Simulation summary

With PET-OMat-S (machine-learned potential), we obtain for ScIn2Ga2N5 (scandium indium gallium nitride) (space group R3m, #160) a lowest optical phonon frequency at Γ (imaginary shown as negative) of 55.83 cm⁻¹.